DFT results

Mo3 S6 Se2 W1 (space group P-6m2); HSE06+D3; formation energy per atom -0.88 eV atom⁻¹
Sb4BO6(BO3) (space group P21); HSEsol; formation energy per atom -1.70 eV atom⁻¹
ZnSc8Hf6N15 (space group R3m); DFT-r2SCAN; formation energy per atom -2.01 eV atom⁻¹
CuPd3O4 (space group Pnnm); r²SCAN+U; formation energy per atom -0.71 eV atom⁻¹